{"formula": "decomposition of adsorbed BN(C(CH3)(NCH3))(CH3) to adsorbed Me-amd and an adsorbed boron atom on Ru(0001)", "case": "Me-amd: N,N'-dimethylacetamidinate", "xc": "r2SCAN+rVV10//rev-vdW-DF2", "remark": "the same calculation in rev-vdW-DF2 missed its lab check", "activation barrier from the adsorbed reactant [eV]": 1.09}
{"formula": "*CH2CO → *CH2C + *O over Mo(111)", "xc": "optB88-vdW//rev-vdW-DF2", "remark": "the same calculation in rev-vdW-DF2 missed its lab check", "activation barrier from the adsorbed reactant [eV]": 0.50, "energy of the transition state relative to the gas-phase reactant [eV]": -2.19}
{"formula": "decomposition of adsorbed Al(acac)I into adsorbed AlI and adsorbed acetylacetonate on IrAl(110) with Al/Ir termination", "case": "acac: acetylacetonate", "xc": "optB88-vdW//rev-vdW-DF2", "remark": "the same calculation in rev-vdW-DF2 missed its lab check; DFT didn't follow the whole path", "activation barrier from the adsorbed reactant [eV]": 1.44}
{"formula": "the reaction Al(CH3O)(CH3)2* → Al(CH3)2* + CH3O* on Al-terminated Al3Ta(110)", "xc": "rev-vdW-DF2", "remark": "this method missed its lab check", "activation barrier from the adsorbed reactant [eV]": 0.75, "energy of the transition state relative to the gas-phase reactant [eV]": -1.24}
{"formula": "reaction Rh(acac)(CO)2* → Rh(CH3C(O)CHC(CH2)O)(CO)2* + H* on Rh(111) precovered with 10.2 O per nm²", "case": "1.57 nm² cell, acac: acetylacetonate", "xc": "rev-vdW-DF2", "remark": "this method missed its lab check on clean surfaces' barriers", "activation barrier from the adsorbed reactant [eV]": 1.53, "energy of the transition state relative to the gas-phase reactant [eV]": 0.44}
{"formula": "reaction C5H6* → C5H5* + H* on the Si-terminated NiSi2(111) surface", "xc": "optB88-vdW//rev-vdW-DF2", "remark": "the same calculation in rev-vdW-DF2 missed its lab check", "activation barrier from the adsorbed reactant [eV]": 1.27, "energy of the transition state relative to the gas-phase reactant [eV]": -0.22}
{"formula": "scission of surface-bound Rh(CH2CHCH)(CO)2 into surface-bound Rh(CO)2 and CH2CHCH on the Al/Rh termination of RhAl(110)", "xc": "r2SCAN+rVV10//rev-vdW-DF2", "remark": "the same calculation in rev-vdW-DF2 missed its lab check; the saddle has no imaginary mode on a rigid slab", "activation barrier from the adsorbed reactant [eV]": 0.41}
{"formula": "O elimination from cyclo[CH(O)CH2CH2CHCHCH2CH2CH]* on Ir(211) to give cod* + O*", "case": "cod: 1,5-cyclooctadiene", "xc": "optB88-vdW//rev-vdW-DF2", "remark": "the same calculation in rev-vdW-DF2 missed its lab check", "activation barrier from the adsorbed reactant [eV]": 0.95}
{"formula": "splitting of surface-bound WO(N(CH3)2) into surface-bound WO and N(CH3)2 fragments on the (110) face of tungsten", "xc": "r2SCAN+rVV10//rev-vdW-DF2", "remark": "the same calculation in rev-vdW-DF2 missed its lab check", "activation barrier from the adsorbed reactant [eV]": 1.25}
{"formula": "Mo(NH3)(OH)* → Mo(H2O)(NH2)* on the Mo/N-terminated β-Mo2N(001) surface", "xc": "rev-vdW-DF2", "remark": "this method missed its lab check; only an estimate, as no saddle converged; further bonds break past the saddle", "activation barrier from the adsorbed reactant [eV]": 1.17}
{"formula": "*CH3N(C)CH2CN(CH2)CH3 → *CH3N(C)CH2CN(CH)CH3 + *H over Ni(111)", "xc": "RPBE//rev-vdW-DF2", "activation barrier from the adsorbed reactant [eV]": 0.64}
{"formula": "H atom transfer from adsorbed CH3CH2CH3 to the Si-terminated TaSi2(10-12) surface, leaving CH3CH2CH2*", "xc": "rev-vdW-DF2", "remark": "this method missed its lab check", "activation barrier from the adsorbed reactant [eV]": 1.25, "energy of the transition state relative to the gas-phase reactant [eV]": 0.93}